With binary-encounter-Bethe (BEB) theory on Hartree-Fock orbitals with an ωB97M-V threshold, we obtain for gaseous WCl5(OEt) (name: pentachloro(ethoxo)tungsten) (remark: not checked against measurements; Hartree-Fock's electronic state may differ from DFT's) a total ionisation cross section σ_ion for 12 eV electrons of 0.169 Å², a total ionisation cross section σ_ion for 15 eV electrons of 2.20 Å², a total ionisation cross section σ_ion for 20 eV electrons of 7.84 Å², a total ionisation cross section σ_ion for 30 eV electrons of 16.1 Å², a total ionisation cross section σ_ion for 50 eV electrons of 23.2 Å² and a total ionisation cross section σ_ion for 70 eV electrons of 24.8 Å².
Calculations on gaseous CCl2Br2 (name: dibromodichloromethane) with binary-encounter-Bethe (BEB) theory on Hartree-Fock orbitals with an ωB97M-V threshold (remark: not checked against measurements) yield a total ionisation cross section σ_ion for 12 eV electrons of 0.287 Å², a total ionisation cross section σ_ion for 15 eV electrons of 2.20 Å², a total ionisation cross section σ_ion for 20 eV electrons of 5.83 Å², a total ionisation cross section σ_ion for 30 eV electrons of 10.7 Å², a total ionisation cross section σ_ion for 50 eV electrons of 14.5 Å² and a total ionisation cross section σ_ion for 70 eV electrons of 15.1 Å².
Calculations on gaseous FeO(OH) (name: hydroxooxoiron) with binary-encounter-Bethe (BEB) theory on Hartree-Fock orbitals with an ωB97M-V threshold (remark: not checked against measurements; its ionization threshold is unsure; Hartree-Fock's electronic state may differ from DFT's; a ground state's spin is unsure) yield a total ionisation cross section σ_ion for 12 eV electrons of 0.0375 Å², a total ionisation cross section σ_ion for 15 eV electrons of 0.482 Å², a total ionisation cross section σ_ion for 20 eV electrons of 1.56 Å², a total ionisation cross section σ_ion for 30 eV electrons of 3.34 Å², a total ionisation cross section σ_ion for 50 eV electrons of 5.14 Å² and a total ionisation cross section σ_ion for 70 eV electrons of 5.82 Å².
Calculations on gaseous RuFCl (name: chlorofluororuthenium) with binary-encounter-Bethe (BEB) theory on Hartree-Fock orbitals with an ωB97M-V threshold (remark: not checked against measurements; Hartree-Fock's electronic state may differ from DFT's) yield a total ionisation cross section σ_ion for 12 eV electrons of 0.0719 Å², a total ionisation cross section σ_ion for 15 eV electrons of 0.845 Å², a total ionisation cross section σ_ion for 20 eV electrons of 2.62 Å², a total ionisation cross section σ_ion for 30 eV electrons of 5.25 Å², a total ionisation cross section σ_ion for 50 eV electrons of 7.55 Å² and a total ionisation cross section σ_ion for 70 eV electrons of 8.20 Å².
Calculations on gaseous HfF(OH)3 (name: fluorotrihydroxohafnium) with binary-encounter-Bethe (BEB) theory on Hartree-Fock orbitals with an ωB97M-V threshold (remark: not checked against measurements; Hartree-Fock's electronic state may differ from DFT's) yield a total ionisation cross section σ_ion for 12 eV electrons of 0.0284 Å², a total ionisation cross section σ_ion for 15 eV electrons of 0.455 Å², a total ionisation cross section σ_ion for 20 eV electrons of 2.10 Å², a total ionisation cross section σ_ion for 30 eV electrons of 5.12 Å², a total ionisation cross section σ_ion for 50 eV electrons of 8.08 Å² and a total ionisation cross section σ_ion for 70 eV electrons of 9.28 Å².
Calculations on gaseous SiH2FI (name: fluoroiodosilane) with binary-encounter-Bethe (BEB) theory on Hartree-Fock orbitals with an ωB97M-V threshold (remark: not checked against measurements) yield a total ionisation cross section σ_ion for 12 eV electrons of 0.632 Å², a total ionisation cross section σ_ion for 15 eV electrons of 1.99 Å², a total ionisation cross section σ_ion for 20 eV electrons of 4.10 Å², a total ionisation cross section σ_ion for 30 eV electrons of 6.97 Å², a total ionisation cross section σ_ion for 50 eV electrons of 8.95 Å² and a total ionisation cross section σ_ion for 70 eV electrons of 9.18 Å².
Calculations on gaseous SF4Br (name: bromotetrafluorosulfur) with binary-encounter-Bethe (BEB) theory on Hartree-Fock orbitals with an ωB97M-V threshold (remark: not checked against measurements; a species has a lower, rearranged form) yield a total ionisation cross section σ_ion for 12 eV electrons of 0.286 Å², a total ionisation cross section σ_ion for 15 eV electrons of 1.09 Å², a total ionisation cross section σ_ion for 20 eV electrons of 2.47 Å², a total ionisation cross section σ_ion for 30 eV electrons of 5.39 Å², a total ionisation cross section σ_ion for 50 eV electrons of 8.46 Å² and a total ionisation cross section σ_ion for 70 eV electrons of 9.59 Å².
Calculations on gaseous SiO (name: silicon monoxide) with binary-encounter-Bethe (BEB) theory on Hartree-Fock orbitals with an ωB97M-V threshold (remark: not checked against measurements) yield a total ionisation cross section σ_ion for 12 eV electrons of 0.0501 Å², a total ionisation cross section σ_ion for 15 eV electrons of 0.612 Å², a total ionisation cross section σ_ion for 20 eV electrons of 1.69 Å², a total ionisation cross section σ_ion for 30 eV electrons of 3.11 Å², a total ionisation cross section σ_ion for 50 eV electrons of 4.21 Å² and a total ionisation cross section σ_ion for 70 eV electrons of 4.45 Å².